First-principles data

crystal & symmetry & method & mean Cu–neighbor distance (13 nearest neighbors) [Å] & mean Au–neighbor distance (13 nearest neighbors) [Å] \\
\hline
monoclinic Sc$_{2}$Co$_{3}$Cu$_{3}$Au & Cm & r2SCAN meta-GGA & 2.773 & 2.792 \\